Calculated properties

| Crystal | System | Theory | Remark | Result |
|---|---|---|---|---|
| LaB6 contact on c-BN(110) | - | DFT (r2SCAN) | - | interface energy E_int 4.05 J/m^2 |
| tetragonal CuAlS2(101)/tetragonal CuGaS2(101) heterostructure, lattice match 3 | - | hybrid DFT (HSE06) | this method missed its lab check | valence band lineup (film measured from the substrate) -0.25 eV; conduction band lineup (film measured from the substrate) 0.69 eV |
| Ni2Si contact on Si(111), with Zr segregated at the interface | - | r2SCAN with HSE06 band edges | this method failed its lab check | Ec − EF at the interface 0.33 eV; EF − Ev at the interface 0.79 eV |
| cubic Co2FeSi(110) grown on orthorhombic GdGaO3(001) | - | r2SCAN+rVV10 | this method failed a lab check: work of separation | W_sep 1.81 J/m^2 |
| cubic CeO2(110)/orthorhombic Sr2PdO3(001) heterostructure | - | r2SCAN+rVV10 with HSE06 band edges | - | valence band lineup (film measured from the substrate) -0.84 eV; conduction band lineup (film measured from the substrate) 0.60 eV |
| cubic Nb(111) grown on trigonal La2O3(0001) | - | r2SCAN+rVV10 | - | minimum distance across the interface d_min 2.09 Å; interface dipole potential step ΔV 1.37 eV |
| monoclinic InTaO4(110) grown on cubic Y2O3(110) | - | r2SCAN+rVV10 | - | W_sep 2.70 J/m^2; minimum distance across the interface d_min 1.97 Å; interface dipole potential step ΔV 2.09 eV |
| interface between Rh(111) and YPO4(100) (zircon type) | - | r2SCAN+rVV10 | this method failed a lab check: a work of adhesion's change between two substrates | W_sep 0.96 J/m^2; interfacial work of adhesion (bounded above by 2γ of the metal) 0.96 J/m^2; equilibrium wetting angle θeq 130 ° |
| Bi_As at the Al0.5Ga0.5As/GaAs(001) interface | 1.56×10¹⁴ atoms/cm² | DFT (r2SCAN) | - | E_rel (As site, GaAs interior, main interface site = 0) 0.00 eV; energy at the As site in the seventh atomic layer of GaAs relative to the main interface site 0.00 eV; solute energy measured from the principal interface site (substitutional for As, third GaAs atomic plane) 0.00 eV; relative energy E_rel at the arsenic site in the 1st atomic plane of GaAs (main interface site taken as zero) 0.09 eV; solute energy relative to the main interface site (substituted for As, second atomic layer on the Al0.5Ga0.5As side) 0.19 eV; E_rel (As site, Al0.5Ga0.5As interior, main interface site = 0) 0.19 eV |
| Im-3m Fe(100) on P4mm BaTiO3(100) | - | r2SCAN+rVV10 | this method failed a lab check: work of separation | W_sep 2.89 J/m^2 |
| F-43m ZnS(100) on Cmce Bi2TeO6(010) | - | r2SCAN+rVV10 with HSE06 band edges | - | valence band lineup (film measured from the substrate) 1.72 eV; conduction band lineup (film measured from the substrate) 2.15 eV |
| interface between TiAl(101) and C(0001) (graphite structure) | - | r2SCAN+rVV10 | this method failed its lab check | W_sep 0.54 J/m^2; interfacial work of adhesion (bounded above by 2γ of the metal) 0.54 J/m^2; equilibrium wetting angle θeq 138 ° |
| interface between Pt(111) and TiSi2(010) (C54 structure) | - | r2SCAN+rVV10 | this method failed its lab check | W_sep 4.29 J/m^2; equilibrium wetting angle θeq 0 ° |
| Fm-3m K2O(110) on P21/c LaTaO4(100) | - | r2SCAN+rVV10 with HSE06 band edges | - | valence band lineup (film measured from the substrate) 2.57 eV; conduction band lineup (film measured from the substrate) 0.78 eV |
| Si→Sn substitution at the Ti5Si3(0001)/Si(111) junction interface | 1.95×10¹⁴ atoms/cm² | hybrid DFT (HSE06) | another sort of site lies lower; a lone dopant may differ; an idealized interface; the same calculation in r2SCAN failed its lab check | barrier height for electrons (ΦB,n) 0.51 eV; valence-band Schottky barrier 0.65 eV |
| a-Al0.6Y0.4O1.29N0.14/GaN | - | dielectric-dependent PBE0 | a learned potential made the glass | computed band gap of the dielectric 5.719 eV |
| crystalline Rh electrode on a-Al2O3, with 4.5 interfacial O atoms per nm² | - | DFT (r2SCAN) | a learned potential made the glass; this method failed its lab check | Φm,eff 5.922 eV |
| Ti2Pd3 on GaP(110) | - | r2SCAN with HSE06 band edges | this method failed its lab check | Ec − EF at the interface 1.16 eV; EF − Ev at the interface 1.07 eV |
| amorphous Sr0.5Ta0.5O1.07N0.46 on 4H-SiC | - | r2SCAN with hybrid band edges | a learned potential made the glass; this method failed a lab check: barrier for electrons | conduction-band offset ΔEc (insulator relative to the semiconductor) 0.248 eV |
| NbIr contact on 3C-SiC(110) | - | DFT (r2SCAN) | - | interface energy E_int 2.09 J/m^2 |
| Pm-3m FeCo(110) on P63/mmc MoSe2(0001) | - | r2SCAN+rVV10 | this method failed a lab check: work of separation | W_sep 1.14 J/m^2 |
| ScNi2Ga contact on AlN(0001) | - | r2SCAN with HSE06 band edges | this method failed its lab check | Ec − EF at the interface 2.73 eV; EF − Ev at the interface 2.88 eV |
| AlTi electrode on a-HfO2 | - | DFT (r2SCAN) | a learned potential made the glass; this method failed a lab check: effective work function on HfO₂ | Φm,eff 3.602 eV |
| interface between CuAu(101) and B-terminated VB2(0001) (aluminium diboride type) | - | r2SCAN+rVV10 | - | W_sep 2.76 J/m^2; interfacial work of adhesion (bounded above by 2γ of the metal) 2.76 J/m^2; equilibrium wetting angle θeq 16 °; interface distance d_int 2.00 Å |